## Ir1 Si1 Ta1 in Pnma, (010) facet, 5.7 Å thick layer
MACE-MPA-0 (machine-learned potential) results
surface energy per unit area: 2.79 J m⁻²

## CuPt-ordered InAlP₂ in R3m, (112̄0) facet, 4.0 Å thick layer
GGA-PBE results
electron affinity χ: 3.66 eV

## Co1 Fe2 Ni1 in Pmmm, (110) facet, 6.1 Å thick layer
SevenNet-l3i5 (machine-learned potential) results
surface energy per unit area: 2.35 J m⁻²

## Ge5 Si9 in Cm, neutral germanium vacancy (V_Ge) (site 3 of 5), 42-atom supercell, Si-rich conditions
PET-OMat-S (machine-learned potential) results
energy of formation: 2.22 eV

## Al1 C1 Hf1 Nb1 in P3̄m1, neutral hafnium vacancy (V_Hf), relative to the pure elements, supercell of 32 atoms
WC results
remark: doubtful: it includes the strain energy of another functional's geometry
energy of formation: 5.96 eV

## C2 In1 Mg1 Mn6 in Fm3̄m
PET-OMat-S (machine-learned potential) results
K_0: 114 GPa

## In2SeS in Pmn21, (100) surface, 6.1 Å film
PBE0@PBE results
remark: doubtful: the step to a band edge, which was taken from another method's bands, may not hold here
electron affinity χ: 4.16 eV

## O2 Zr1 in Pnma
GGA-PBE results
lattice constant a: 6.529 angstrom
cell length b: 4.040 angstrom
lattice parameter c: 9.777 angstrom

## Hf1 Si1 Te1, two-dimensional (2D) nanosheet, +0.5% in-plane biaxial strain
GGA-PBEsol results
remark: doubtful
D(E) averaged from about 0.4 eV below to about 0.4 eV above E_F: 0.273 states/eV per atom

## wurtzite InSb in P63mc, (11-20) surface, 6.8 Å film
MACE-MPA-0 (machine-learned potential) results
surface energy per unit area: 0.36 J m⁻²

## alpha-Sn in Fd-3m, (110) surface, 14.1 Å film, hydrogen-capped
LDA results
remark: doubtful
D(E) averaged from about 0.2 eV below to about 0.2 eV above E_F: 0.017 states/eV per atom

## Ge5SiN8 in I-4, neutral N vacancy (next to 3 Ge), 28-atom cell
r²SCAN results
avg. 1NN radial relaxation around the defect (+ outward, − inward): -0.100 angstrom
maximum host-atom displacement Δr_max: 0.199 angstrom

## Ni1 Ru1 Si4 in C2/m, (100) facet, 12.4 Å thick layer
PET-OMat-S (machine-learned potential) results
surface energy per unit area: 1.23 J m⁻²

## C1 N1 Ti2 in P4/mmm
r²SCAN results
D(E) averaged from about 0.4 eV below to about 0.4 eV above E_F: 0.290 states/eV per atom

## beta-Ga2O3 in C2/m
GGA-PBE results
remark: doubtful: it includes the strain energy of another functional's geometry
heat of formation: -1.76 eV atom⁻¹
lab value: formation enthalpy = -1080 kJ/mol (298 K)

## rutile GeO2 in P42/mnm, (100) surface, 4.4 Å film
PBE+D3(BJ) results
electron affinity χ: 6.41 eV